First-principles data

2H-niobium(IV) sulfide by PBE+D3(BJ) -> atomic volume 18.7 Å³/atom
Sn<sub>2</sub>ZrBa<sub>3</sub>O<sub>9</sub> (space group P-3m1) by DFT-PBEsol -> atomic volume 14.2 Å³/atom
RhCoFe<sub>2</sub> (space group Fm-3m) by PET-OMat-S (machine-learned potential) -> atomic volume 12.6 Å³/atom
Y2TaNbO8 (space group Immm) by DFT-PBE -> atomic volume 13.4 Å³/atom